Within MS0, a (0001)-oriented surface of PdAu3 (P63/mmc, No. 194) (9.4-Å-thick slab) (remark: doubtful) is found to have an electron work function of 5.30 eV.
TiS2I2 (P-1, No. 2) was studied in HISS, where its calculated band gap equals 2.09 eV.